- adsorbed layer of Al atoms on Ru(10-15), slab cell with a surface area of 1.35 nm²: optB88-vdW//rev-vdW-DF2 (remark: not checked against measurements) mean formation energy per adsorbate (0.7 per nm², against Al(s)) -1.89 eV, mean formation energy per adsorbate (3.0 per nm², against Al(s)) -1.84 eV, mean formation energy per adsorbate (5.9 per nm², against Al(s)) -1.83 eV, mean formation energy per adsorbate (11.8 per nm², against Al(s)) -1.55 eV, mean formation energy per adsorbate (14.8 per nm², against Al(s)) -1.27 eV, mean formation energy per adsorbate (17.7 per nm², against Al(s)) -1.05 eV
- otherwise H-covered GaN(0001), reaction InCH3(g) + NH2* → NH(InH(CH3))* (insertion in a surface bond) at a surface Ga atom, H on three top atoms in four, a neighbouring Ga bears H, 1.05 nm² cell: r2SCAN+rVV10 (remark: the surface rearranged as it relaxed) length of the new In-N bond in the product 2.03 Å, length of the new In-H bond in the product 2.05 Å
- pristine Pt(111), tricarbonyl(trimethylenemethane)ruthenium adsorbed on a full inhibitor layer of (dimethylamino)trimethylsilane (bound by SiMe3(NMe2) → SiC5H14N* + ½ H2; 1.8 per nm²), in-plane cell area 1.67 nm²: transition-state theory on r2SCAN+rVV10 (remark: not checked against measurements; it binds more strongly between the inhibitors; rates may be too high at low temperature; with estimated vibrations) log10 of the rate constant of molecular desorption in s⁻¹ (150 °C) 12.4
- free-standing (011) slab of polar orthorhombic (Pca21) HfO2 with 8 cation layers, 37 Å² surface cell with 1 N on the positive face and 1 F on the negative, each in place of one O, polar along [001]: one-shot HSE06 on r2SCAN+rVV10 orbitals and geometries (remark: not checked against measurements; the k-mesh can miss a band edge) ionisation energy (polarization's positive face) 6.61 eV, ionisation energy (polarization's negative face) 6.79 eV, electron affinity (polarization's positive face) 1.42 eV, electron affinity (polarization's negative face) 1.60 eV, calculated band gap (counting any surface states) 5.2 eV
- TiBr4 adsorbed on a bare CoSi2(111) slab with a Si-Co-Si surface trilayer, coverage 0.91 per nm², reacted: split into TiBr3 (on Co and Si) and Br (on Co and Si), 1 Br-Ti bond opened: vdW-DF2 (remark: not checked against measurements; other products may be lower) reactive adsorption energy from the gas (negative if exothermic) -0.12 eV
- tetragonal (P42/nmc) ZrO2 with Mo on 12.5% of the cation sites and compensating vacancies on 6.25% of the cation sites, stress-free, one quasi-random Zr26Mo4O64 cell: HSE06 on r2SCAN+rVV10 geometries (remark: not checked against measurements; the tetragonal cell is distorted, and is tetragonal only on average) calculated band gap (counting any defect levels) 3.7 eV
- zinc-blende GaAs [F-43m], interstitial H, charge +1, no free-carrier scattering, 1e20 defects/cm³: PBEsol (partly with r2SCAN force constants) + T-matrix and Boltzmann transport (remark: the same calculation in r2SCAN missed its lab check on dopants that give free carriers; the defect's scattering is probably a little low; from a small supercell, whose images affect the defect strongly; rough, as an atom is too loosely held to be harmonic) mean phonon-defect scattering rate (0.5 THz) 0.14 ns⁻¹, mean phonon-defect scattering rate (1 THz) 5.8 ns⁻¹, mean phonon-defect scattering rate (1.5 THz) 100 ns⁻¹, mean phonon-defect scattering rate (2 THz) 45 ns⁻¹, mean phonon-defect scattering rate (3 THz) 31 ns⁻¹, mean phonon-defect scattering rate (4 THz) 5.9 ns⁻¹
- SnO2 (P42/mnm) doped on the Sn site at an atomic ratio Zr/(Zr+Sn) of 4.17% (1.1×10²¹ cm⁻³), periodic neutral impurities, r2SCAN lattice of the undoped host, spin-orbit coupling neglected: LAK on r2SCAN geometries (remark: not checked against measurements) mean energy of the second-lowest Zr d level in the conduction band (above the valence band edge) 5.59 eV, bottom of the second-lowest Zr d level in the conduction band (above the valence band edge) 4.95 eV, top of the second-lowest Zr d level in the conduction band (above the valence band edge) 5.90 eV, filling of the second-lowest Zr d level in the conduction band 0.0 %, share on Zr of the second-lowest Zr d level in the conduction band 59 %